First-principles data

Q: What does PBE0-D3(BJ)/SMD//B3LYP-D4 give for the aqueous cleavage of the Si-N bond of Si(NH2)3-N(SiH3)2 (a cluster model of silicon nitride) by HCl (3 further explicit waters, etchant at 1 mol/L, its parts already together, direct path with no adduct) (remark: this method missed its lab check)?
A: The Gibbs free energy of association of the separated reactants into the reactant complex at 25 °C is -31.4 kJ mol⁻¹, the free energy of activation (ΔG‡) measured from the separate reactants for replacing the Si-N bond with Si-Cl at 25 °C is 59.9 kJ mol⁻¹ and the Gibbs free energy of the product complex relative to the separated reactants at 25 °C is -36.9 kJ mol⁻¹.